First-principles data

* SnRh4La2Sb3 (P-4m2): DFT (r2SCAN) ΔE_f -0.9 eV per atom
* Au2CuPt3 (P-3m1): DFT (r2SCAN) ΔE_f 0.0 eV per atom
* MnSbSe2Cl (C2/m): r2SCAN+rVV10 ΔE_f -0.8 eV per atom
* InLiRb2As2 (Ibam): r2SCAN+rVV10 ΔE_f -0.7 eV per atom
* Sr2PrCu2GaO7 (Ima2): r2SCAN+U ΔE_f -2.4 eV per atom
* AmAcB12 (P4/mmm): DFT (r2SCAN) ΔE_f -0.6 eV per atom
* Al2PdNi3Hf2 (P-4m2): DFT (r2SCAN) ΔE_f -0.7 eV per atom
* Zn(NH3)CO3 (Pna2_1): r2SCAN+rVV10 ΔE_f -1.1 eV per atom
* Cu4SrAs2 (R-3m): DFT (r2SCAN) ΔE_f -0.4 eV per atom
* CrGePO (P4/nmm): DFT (r2SCAN) ΔE_f -0.7 eV per atom
* CrW3B4 (Imm2): DFT (r2SCAN) ΔE_f -0.4 eV per atom
* PtIrFeNb (I-4m2): DFT (r2SCAN) ΔE_f -0.5 eV per atom
* LiBiHg2S4 (I-42m): r2SCAN+rVV10 ΔE_f -0.4 eV per atom
* Cs2NiSb2 (Cmcm): r2SCAN+rVV10 ΔE_f -0.5 eV per atom
* C13H22O2 (P21): r2SCAN+rVV10 ΔE_f -0.2 eV per atom
* Sn3AgCu4La2 (P-4m2): DFT (r2SCAN) ΔE_f -0.4 eV per atom
* TlSbO2 (C2/c): r2SCAN+rVV10 ΔE_f -1.2 eV per atom
* KNi3C4O12 (R32): r2SCAN+U ΔE_f -1.5 eV per atom
* Ti4ZrS8 (R-3m): DFT (r2SCAN) ΔE_f -1.7 eV per atom
* C4H5F2NO2 (P2_1/c): r2SCAN+rVV10 ΔE_f -0.7 eV per atom
* Mg16CaBa2 (R3m): DFT (r2SCAN) ΔE_f -0.1 eV per atom
* Ag2K3CsAs2 (Pm): r2SCAN+rVV10 ΔE_f -0.5 eV per atom
* AgPbC2O6 (C2/c): DFT (r2SCAN) ΔE_f -1.2 eV per atom
* Cr2Fe3P6TeO24 (R3): r2SCAN+U ΔE_f -2.1 eV per atom